{"formula": "V₄HfC₅", "sg": "R3̄m", "xc": "SevenNet-l3i5 (machine-learned potential)", "lowest zone-center optical phonon frequency (negative if imaginary) [1/cm]": 39.18}
{"formula": "NbRu5Ge4", "sg": "P4/mmm", "xc": "PBEsol", "lowest zone-center optical phonon frequency (negative if imaginary) [1/cm]": 49.42}
{"formula": "Al₂Co₅Mo", "sg": "R3̄m", "xc": "PBEsol", "remark": "doubtful", "lowest zone-center optical phonon frequency (negative if imaginary) [1/cm]": 133.8}
{"formula": "KAgPtF6", "sg": "P312", "xc": "PBEsol", "lowest zone-center optical phonon frequency (negative if imaginary) [1/cm]": 22.11, "⟨ε_∞⟩": 2.550, "zero-frequency electronic refractive index (directional average)": 1.597, "extraordinary minus ordinary refractive index": -0.202}